Calculated properties

the amorphous P0.9B0.1O2.4–4H-SiC interface was studied in dielectric-dependent PBE0 (remark: a learned potential made the glass), where its theoretical energy gap of the insulator equals 9.627 eV.

Within a dielectric-dependent hybrid with spin–orbit coupling, YInO3/SrSn0.25Ti0.75O3 on PrScO3(001) (remark: this method failed a lab check: barrier for electrons) is found to have a conduction-band offset (second layer minus the first layer) of -1.144 eV.

Within HSE06 with spin–orbit coupling, an Al0.375Ga0.625As0.4375Sb0.5625/In0.375Ga0.625As0.375Sb0.625 heterostructure, strained to InP0.8125Sb0.1875 (001) is found to have a conduction-band offset (second layer minus the first layer) of -0.437 eV, a valence-band offset (first layer minus the second layer) of -0.262 eV, a theoretical energy gap of the first layer of 1.034 eV and a theoretical energy gap of the second layer of 0.336 eV.

Within DFT-r2SCAN, a crystalline TaC gate on amorphous Al2O3 (remark: a learned potential made the glass) is found to have an electrode work function (WF) after interface cleavage of 3.577 eV and an unrelaxed Wad of 1.140 J m⁻².

BN(110) (F-43m)/Au(110) (Fm-3m) was studied in r2SCAN+rVV10 (remark: an idealized interface; this method failed its lab check), where its ion-relaxed inverse interfacial capacitance Ci⁻¹ equals -1.5 m²/F and its ΔEOT in the static (relaxed-ion) limit equals -0.5 Å.

Cu(001) on GaPO4(01−12) (berlinite structure) was studied in r2SCAN+rVV10, where its interlayer distance at the interface equals 1.54 Å.

scandium substituted for gallium or indium at the interface between In0.5Ga0.5P and the GaAs(001) substrate (1.56×10¹⁴ per cm²) was studied in DFT-r2SCAN, where its energy at the Ga site in bulk In0.5Ga0.5P relative to the main interface site equals -0.12 eV.

a HfH2/3C-SiC(110) stack was studied in r2SCAN with HSE06 band edges (remark: this method failed its lab check), where its ΦBn equals 0.62 eV and its ΦBp equals 1.60 eV.